Computed values

a free-standing (001) film of 10 cation layers cut from α-PbO2-type (Pbcn) TiO2, indexed on a 4.5 × 5.5 × 4.9 Å cell, bare by r2SCAN on r2SCAN+rVV10 geometries (remark: not checked against measurements; these methods wrongly put other TiO2 phases below rutile) -> excess energy over the rutile-type (P42/mnm) bulk crystal 185.1 meV per cation, total energy of the uncleaved crystal relative to that of bulk rutile (space group P42/mnm) -19.5 meV per cation